According to harmonic transition-state theory on optB88-vdW//rev-vdW-DF2, the reaction MoO2(acac)2* + O* → MoO2(CH3C(O)CHC(CH2)O)(acac)* + OH* on Mo(321) (acac: acetylacetonate) (remark: the same calculation in rev-vdW-DF2 missed its lab check on barriers; the barrier may be far too high, as the path may not begin at the reactant's lowest pose) has a log10(kf/s⁻¹) at 200 °C, per site at unit coverages of -4.9, a log10(kf/s⁻¹) at 300 °C, per site at unit coverages of -1.8, a log10(kf/s⁻¹) at 400 °C, per site at unit coverages of 0.4 and a log10 of the backward rate constant in site⁻¹ s⁻¹ at 300 °C and unit coverages of -8.5.